Computed values

At the LAK on r2SCAN geometries level, an O atom (bonded to 1 In, 2 Ga and 1 Zn; 2.71 Å from the defect) at an O vacancy holding one H (charge -1; as H on metal; the missing O was bonded to 1 In, 1 Ga and 2 Zn; nearest metals Ga at 1.7 Å, Zn at 1.9 Å, In at 2.4 Å, Zn at 2.5 Å and Ga at 3.5 Å) in amorphous phase of InGaZnO4 (3 K/ps quench) (remark: such values missed their lab check; a learned potential made the glass; it may ionize in a larger cell; metals trap two of the electrons, and in HSE06 such forms are almost never as stable as charge +1) shows a ¹⁷O quadrupole coupling constant (C_Q) of -3.93 MHz.